Computed values

harmonic transition-state theory on rev-vdW-DF2 run on reaction Al(Me-amd)(C2H5)* → Al(Me-amd)* + C2H5* on Al-terminated NiAl(100), Me-amd: N,N'-dimethylacetamidinate (remark: this method missed its lab check on barriers; the barrier may be too low, as DFT didn't follow the whole path) finished: log10 of the forward rate constant in s⁻¹ (200 °C) = 1.2, log10 of the forward rate constant in s⁻¹ (300 °C) = 3.1, log10 of the forward rate constant in s⁻¹ (400 °C) = 4.4, log10 of the backward rate constant in s⁻¹ (300 °C, per site at unit coverages) = 3.0
harmonic transition-state theory on r²SCAN+rVV10//rev-vdW-DF2 run on reaction Ru(acac)3* → Ru(acac)2* + acac* on Al-terminated RuAl(100) precovered with 22.3 Ru per nm², 1.61 nm² cell, acac: acetylacetonate (remark: the same calculation in rev-vdW-DF2 missed its lab check on clean surfaces' barriers; the barrier may be too high, as the path starts above the reactants' lowest state; may include the slab's own magnetism; the search may have missed a lower arrangement of the layer; only an estimate, as no saddle converged; may be too fast, as any rise to the separated fragments isn't counted) finished: log10 of the forward rate constant in s⁻¹ (200 °C) = 7.0, log10 of the forward rate constant in s⁻¹ (300 °C) = 8.1, log10 of the forward rate constant in s⁻¹ (400 °C) = 8.9, log10 of the reaction probability per collision from the gas (300 °C) = 0.0
harmonic transition-state theory on RPBE//rev-vdW-DF2 run on reaction Al(CH3CH(CH2)CH3)3Cl* + Cu* → Al(CH3CH(CH2)CH3)2Cl* + Cu(CH3CH(CH2)CH3)* on Al/Cu-terminated θ-CuAl2(101) (remark: only an estimate, as no saddle converged) finished: log10 of the forward rate constant in s⁻¹ (200 °C, per site at unit coverages) = 7.7, log10 of the forward rate constant in s⁻¹ (300 °C, per site at unit coverages) = 8.7, log10 of the forward rate constant in s⁻¹ (400 °C, per site at unit coverages) = 9.4
harmonic transition-state theory on rev-vdW-DF2 run on the reaction IrCl(CO)3* → Ir(CO)3* + Cl* on Ir(111) precovered with 7.8 O per nm², 1.03 nm² cell (remark: this method missed its lab check on clean surfaces' barriers; may be too fast, as any rise to the separated fragments isn't counted) finished: log10 of the forward rate constant in s⁻¹ (200 °C) = 4.3, log10 of the forward rate constant in s⁻¹ (300 °C) = 5.7, log10 of the forward rate constant in s⁻¹ (400 °C) = 6.7, log10 of the reaction probability per collision from the gas (300 °C, if the layer doesn't block it) = 0.0
harmonic transition-state theory on r²SCAN+rVV10//rev-vdW-DF2 run on reaction CH4* → CH3* + H* on Si-terminated tetragonal MoSi2(112) precovered with 6.5 CH3 per nm², simulation cell of 1.24 nm² in the surface plane (remark: the same calculation in rev-vdW-DF2 missed its lab check on clean surfaces' barriers; the surface itself rearranges; the layer has a lower arrangement that the search missed; may include a further rebuilding of the surface) finished: log10 of the forward rate constant in s⁻¹ (200 °C) = -10.6, log10 of the forward rate constant in s⁻¹ (300 °C) = -6.9, log10 of the forward rate constant in s⁻¹ (400 °C) = -4.3
harmonic transition-state theory on rev-vdW-DF2 run on cyclo[CH2CH2CH2CH2CH2]* → cyclo[CH2CH2CH2CH2CH]* + H* on the Al-terminated (10-11) surface of Ni2Al3 (remark: this method missed its lab check on barriers) finished: log10 of the forward rate constant in s⁻¹ (200 °C) = 2.9, log10 of the forward rate constant in s⁻¹ (300 °C) = 4.4, log10 of the forward rate constant in s⁻¹ (400 °C) = 5.5, log10 of the backward rate constant in s⁻¹ (300 °C, per site at unit coverages) = 0.3, log10 of the reaction probability per collision from the gas (300 °C) = -7.6
harmonic transition-state theory on RPBE//rev-vdW-DF2 run on the reaction Al(C2H5)3I* + ZrI3* → Al(C2H5)2I* + Zr(C2H5)I3* on Al-terminated D023-ZrAl3(110) (remark: a reactant or product has no intact minimum) finished: log10 of the forward rate constant in s⁻¹ (200 °C, per site at unit coverages) = 1.6, log10 of the forward rate constant in s⁻¹ (300 °C, per site at unit coverages) = 3.3, log10 of the forward rate constant in s⁻¹ (400 °C, per site at unit coverages) = 4.5
harmonic transition-state theory on rev-vdW-DF2 run on reaction Rh(hfac)(CO)2* → Rh(hfac)(CO)* + CO* on Rh(211) precovered with 5.6 CO per nm², 1.78 nm² cell, hfac: hexafluoroacetylacetonate (remark: this method missed its lab check on clean surfaces' barriers; may be too fast, as any rise to the separated fragments isn't counted) finished: log10 of the forward rate constant in s⁻¹ (200 °C) = 11.0, log10 of the forward rate constant in s⁻¹ (300 °C) = 11.4, log10 of the forward rate constant in s⁻¹ (400 °C) = 11.6, log10 of the reaction probability per collision from the gas (300 °C, if the layer doesn't block it) = 0.0
harmonic transition-state theory on optB88-vdW//rev-vdW-DF2 run on surface reaction SiH3N(CH3)2* → SiH2N(CH3)2* + H* over NiSi(111) (Ni/Si termination) at a Me-amd coverage of 1.9 per nm², 1.54 nm² cell, Me-amd: N,N'-dimethylacetamidinate (remark: the same calculation in rev-vdW-DF2 missed its lab check on clean surfaces' barriers; the layer rearranges into a higher form than its reference, and a lower one may exist; an adsorbed state may be short-lived; the search may have missed a lower arrangement of the layer; may be too fast, as any rise to the separated fragments isn't counted) finished: log10 of the forward rate constant in s⁻¹ (200 °C) = 9.4, log10 of the forward rate constant in s⁻¹ (300 °C) = 10.1, log10 of the forward rate constant in s⁻¹ (400 °C) = 10.6
harmonic transition-state theory on r²SCAN+rVV10//rev-vdW-DF2 run on surface reaction CH3OH_ads → CH3O_ads + H_ads on Mo(321) with 1.2 × 10¹⁴ cm⁻² of preadsorbed C6H6, simulation cell of 1.67 nm² in the surface plane (remark: the same calculation in rev-vdW-DF2 missed its lab check on clean surfaces' barriers) finished: log10 of the forward rate constant in s⁻¹ (200 °C) = 10.9, log10 of the forward rate constant in s⁻¹ (300 °C) = 11.3, log10 of the forward rate constant in s⁻¹ (400 °C) = 11.6, log10 of the backward rate constant in s⁻¹ (300 °C, per site at unit coverages) = -6.9
harmonic transition-state theory on optB88-vdW//rev-vdW-DF2 run on (CH3)2NNH2* → N(CH3)2* + NH2* on PF3-precovered Ru(0001) (2.9 PF3/nm²), simulation cell of 1.02 nm² in the surface plane (remark: the same calculation in rev-vdW-DF2 missed its lab check on clean surfaces' barriers; may be too fast, as any rise to the separated fragments isn't counted) finished: log10 of the forward rate constant in s⁻¹ (200 °C) = 9.7, log10 of the forward rate constant in s⁻¹ (300 °C) = 10.3, log10 of the forward rate constant in s⁻¹ (400 °C) = 10.8
harmonic transition-state theory on RPBE//rev-vdW-DF2 run on rearrangement of Hf(NH3)Cl3* into Hf(HCl)(NH2)Cl2* on the Hf/N termination of HfN(100) finished: log10 of the forward rate constant in s⁻¹ (200 °C) = -3.4, log10 of the forward rate constant in s⁻¹ (300 °C) = -0.6, log10 of the forward rate constant in s⁻¹ (400 °C) = 1.4, log10 of the backward rate constant in s⁻¹ (300 °C) = 11.9